Calculated properties

| Compound | Case | Theory | Result |
|---|---|---|---|
| TS of the ligand exchange MoO$_{2}$Cl$_{2}$(g) + BBr$_{3}$(g) → MoO$_{2}$BrCl(g) + BBr$_{2}$Cl(g) | singlet path, step 1 of 2 | ωB97X-D3(BJ) | Mo-Cl internuclear distance for the bond broken in going from reactants to products 2.35 Å; Mo–Cl Mayer BO (bond cleaved in the reaction) 0.79; B-Br internuclear distance for the bond broken in going from reactants to products 1.98 Å; B–Br Mayer BO (bond cleaved in the reaction) 1.03; Mo–Br separation for the bond created by the reaction 2.90 Å; bond order (Mayer) of the Mo–Br bond formed on going from reactants to products 0.38 |
| the gas-phase ligand exchange MoH2(O)Cl2 + AlH3 → MoH3(O)Cl + AlH2Cl | - | ωB97X-D3(BJ) | bond length r(Mo–Cl) (reactant 1, reacting bond) 2.27 Å; Mayer bond order (MBO) of the reactive Mo–Cl bond in the first reactant 1.02; Hirshfeld charge of Mo in the first reactant 0.71 e; d(Al–H) of the reacting bond in the second reactant 1.59 Å; Al-H Mayer BO (reacting bond, reactant 2) 0.95; Hirshfeld charge of the aluminum atom in the second reactant 0.49 e |
| bimolecular gas-phase exchange MoO$_{2}$F$_{2}$ + BCl$_{3}$ → MoO$_{2}$ClF + BCl$_{2}$F | - | ωB97X-D3(BJ) | length of the newly formed Mo–Cl bond in the first product 2.24 Å; Mayer bond order between the newly bonded Mo and Cl atoms in the first product 0.99; partial atomic charge (Hirshfeld) on Mo in product 1 0.99 e; B–F internuclear separation for the new bond in the second-listed product 1.32 Å; Mayer bond order (MBO) of the newly formed B–F bond in the second product 1.27; B Hirshfeld charge (product 2) 0.25 e |
| bimolecular gas-phase exchange Mo(CH$_{3}$)Cl$_{3}$ + Al(CH$_{3}$)$_{3}$ → Mo(CH$_{3}$)$_{2}$Cl$_{2}$ + Al(CH$_{3}$)$_{2}$Cl | - | ωB97X-D3(BJ) | bond length r(Mo–Cl) (reactant 1, reacting bond) 2.23 Å; Mayer bond order (MBO) of the reactive Mo–Cl bond in the first reactant 1.08; Hirshfeld charge of Mo in the first reactant 0.62 e; d(Al–C) of the reacting bond in the second reactant 1.96 Å; Al-C Mayer BO (reacting bond, reactant 2) 1.05; Hirshfeld charge of the aluminum atom in the second reactant 0.59 e |
| the reactant complex of the gas-phase protolysis MoO2Cl2 + CH3CH2OH → MoO2(CH3CH2O)Cl + HCl | singlet | ωB97X-D3(BJ) | Mo-Cl internuclear distance for the bond broken in going from reactants to products 2.30 Å; Mo–Cl Mayer BO (bond cleaved in the reaction) 0.90; H-O internuclear distance for the bond broken in going from reactants to products 0.97 Å; H–O Mayer BO (bond cleaved in the reaction) 0.94; Mo–O separation for the bond created by the reaction 2.38 Å; bond order (Mayer) of the Mo–O bond formed on going from reactants to products 0.24 |
| TS of the protolysis MoOCl$_{4}$(g) + PH$_{3}$(g) → MoO(PH$_{2}$)Cl$_{3}$(g) + HCl(g) | singlet path | ωB97X-D3(BJ) | r(Mo–Cl) for the bond being broken 2.78 Å; breaking-bond Mo-Cl MBO 0.49; r(H–P) for the bond being broken 1.64 Å; breaking-bond H-P MBO 0.51; interatomic distance R(Mo-P) of the incipient bond 2.51 Å; forming-bond Mo-P Mayer BO 0.86 |
| gas-phase insertion MoCp2Cl2 + SiH2 → Mo(SiH2Cl)Cp2Cl | - | ωB97X-D3(BJ) | separation in the product of the molybdenum and chlorine atoms whose bond was cleaved 3.76 Å; Mayer bond order (MBO) of the cleaved Mo–Cl bond in the product 0.04; product Mo-Si bond length (bond formed by the reaction) 2.48 Å; MBO of the newly formed Mo–Si bond in the product 0.80; product Si-Cl bond length (bond formed by the reaction) 2.12 Å; MBO of the newly formed Si–Cl bond in the product 0.98 |
| gas-phase reaction MoCl$_{4}$ + CH$_{3}$CH$_{2}$OH → Mo(CH$_{3}$CH$_{2}$O)Cl$_{3}$ + HCl | - | ωB97X-D3(BJ) | bond length r(Mo–Cl) (reactant 1, reacting bond) 2.22 Å; Mayer bond order (MBO) of the reactive Mo–Cl bond in the first reactant 1.12; Hirshfeld charge of Mo in the first reactant 0.61 e; d(H–O) of the reacting bond in the second reactant 0.96 Å; H-O Mayer BO (reacting bond, reactant 2) 0.98 |
| the transition state of the gas-phase protolysis Mo(NH2)2Cl3 + NH3 → Mo(NH2)3Cl2 + HCl | doublet path | ωB97X-D3(BJ) | r(Mo–Cl) for the bond being broken 3.63 Å; breaking-bond Mo-Cl MBO 0.10; r(H–N) for the bond being broken 1.37 Å; breaking-bond H-N MBO 0.34; interatomic distance R(Mo-N) of the incipient bond 2.03 Å; forming-bond Mo-N Mayer BO 0.89 |
| the reactant complex of the gas-phase ligand exchange MoCp2Cl2 + BH3 → MoHCp2Cl + BH2Cl | singlet | ωB97X-D3(BJ) | Mo-Cl internuclear distance for the bond broken in going from reactants to products 2.46 Å; Mo–Cl Mayer BO (bond cleaved in the reaction) 0.75; B-H internuclear distance for the bond broken in going from reactants to products 1.21 Å; B–H Mayer BO (bond cleaved in the reaction) 0.94; Mo–H separation for the bond created by the reaction 3.47 Å; bond order (Mayer) of the Mo–H bond formed on going from reactants to products 0.00 |
| reactant complex of the gas-phase protolysis Mo((CH3)3CN)2Cl2 + CH3OH → Mo((CH3)3CN)2(CH3O)Cl + HCl | singlet | ωB97X-D3(BJ) | Mo-Cl internuclear distance for the bond broken in going from reactants to products 2.37 Å; Mo–Cl Mayer BO (bond cleaved in the reaction) 0.85; H-O internuclear distance for the bond broken in going from reactants to products 0.97 Å; H–O Mayer BO (bond cleaved in the reaction) 0.92; Mo–O separation for the bond created by the reaction 2.31 Å; bond order (Mayer) of the Mo–O bond formed on going from reactants to products 0.33 |
| bimolecular gas-phase exchange MoO(CH$_{3}$)$_{3}$Cl + Al(CH$_{3}$)$_{3}$ → MoO(CH$_{3}$)$_{4}$ + Al(CH$_{3}$)$_{2}$Cl | - | ωB97X-D3(BJ) | bond length r(Mo–Cl) (reactant 1, reacting bond) 2.28 Å; Mayer bond order (MBO) of the reactive Mo–Cl bond in the first reactant 0.99; Hirshfeld charge of Mo in the first reactant 0.78 e; d(Al–C) of the reacting bond in the second reactant 1.96 Å; Al-C Mayer BO (reacting bond, reactant 2) 1.05; Hirshfeld charge of the aluminum atom in the second reactant 0.59 e |